DFT results

- PdNb2S2Se4 (C2/m): HSE06 density of states within about 0.2 eV of the Fermi energy 0.130 states/eV per atom
- Ag3Sn (P63/mmc), (0001) surface, 9.5 Å film: r2SCAN density of states within about 0.2 eV of the Fermi energy 0.251 states/eV per atom
- CaNi2In2 (I4/mmm), (1 0 0) face, d_slab = 4.3 Å: HSE06 density of states within about 0.2 eV of the Fermi energy 0.542 states/eV per atom
- NiBiSe, (001) slab, ca. 9 Å thick, outermost bismuth exchanged for indium: LDA density of states within about 0.2 eV of the Fermi energy 0.558 states/eV per atom
- Hf2NiAsP (P63/mmc), (10-10) surface, 13.0 Å film: r2SCAN+rVV10 density of states within about 0.2 eV of the Fermi energy 0.321 states/eV per atom
- Ca2Sc2Sb2P (I4/mmm), (1 0 0) face, d_slab = 4.8 Å: PBEsol density of states within about 0.2 eV of the Fermi energy 0.856 states/eV per atom
- AgSn (I4/m): GAM density of states within about 0.2 eV of the Fermi energy 0.379 states/eV per atom
- Sr2PdAg, (110) film, about 13 Å thick, with Au for the outermost Ag: GAM (remark: doubtful) density of states within about 0.2 eV of the Fermi energy 0.483 states/eV per atom
- BaIr2PdGa4 (R-3m), (11-20) surface, 8.5 Å film: r2SCAN (remark: doubtful) density of states within about 0.2 eV of the Fermi energy 0.491 states/eV per atom
- CaNbO3 (R3c), (11-20) face, d_slab = 5.6 Å: HSE06 density of states within about 0.2 eV of the Fermi energy 0.341 states/eV per atom
- Co2Cu5 (Immm): LDA density of states within about 0.2 eV of the Fermi energy 1.058 states/eV per atom, spin polarisation near the Fermi level -66.20 %, maximum spin magnetic moment on a single atom 1.412 μB
- Ti3Mo2Zn, (101) slab, t_film ≈ 9 Å, surface ∥ parent {310}_cubic, outermost Ti → V: PBEsol density of states within about 0.2 eV of the Fermi energy 1.106 states/eV per atom
- NiCu2Si (I-4m2): LDA density of states within about 0.2 eV of the Fermi energy 0.414 states/eV per atom, average band velocity magnitude at EF 7.087 10⁵ m/s
- FeRhNi2 (I4/mmm), (1 0 0) face, d_slab = 5.3 Å: HSE12s density of states within about 0.2 eV of the Fermi energy 0.210 states/eV per atom, spin polarisation near the Fermi level -3.20 %, maximum spin magnetic moment on a single atom 3.689 μB
- MnBiSe2Br, (001) slab, ca. 13 Å thick, outermost bismuth exchanged for indium: LDA density of states within about 0.2 eV of the Fermi energy 0.318 states/eV per atom, spin polarisation near the Fermi level 98.83 %, maximum spin magnetic moment on a single atom 3.951 μB
- CaPdZnGa (R3m), (11-20) face, d_slab = 4.3 Å: PBEsol (remark: doubtful) density of states within about 0.2 eV of the Fermi energy 0.726 states/eV per atom
- HfPdNi (I4mm): v2-sregTM density of states within about 0.2 eV of the Fermi energy 0.705 states/eV per atom, average band velocity magnitude at EF 3.536 10⁵ m/s
- W2B3 (Imm2): r2SCAN+SOC density of states within about 0.2 eV of the Fermi energy 0.251 states/eV per atom
- Mn2Ga2Sn (P-3m1): LDA density of states within about 0.2 eV of the Fermi energy 0.600 states/eV per atom, spin polarisation near the Fermi level 18.73 %, maximum spin magnetic moment on a single atom 2.017 μB
- AuAg6Zn2 (C2/m), (1 1 0) face, d_slab = 11.4 Å: r2SCAN+SOC density of states within about 0.2 eV of the Fermi energy 0.231 states/eV per atom
- TiRh3 (Pm-3m), (1 1 1) face, d_slab = 11.0 Å: r2SCAN+SOC density of states within about 0.2 eV of the Fermi energy 0.949 states/eV per atom
- Fe4CoAl, (110) slab, ca. 8 Å thick: PBEsol density of states within about 0.2 eV of the Fermi energy 0.913 states/eV per atom, spin polarisation near the Fermi level -42.22 %, maximum spin magnetic moment on a single atom 2.693 μB
- ScZnSn (Pnma), (0 1 0) face, d_slab = 6.4 Å: HSE06 density of states within about 0.2 eV of the Fermi energy 0.508 states/eV per atom
- Cr3Si4 (I4/mmm), (1 1 0) face, d_slab = 6.4 Å: r2SCAN+rVV10 density of states within about 0.2 eV of the Fermi energy 0.471 states/eV per atom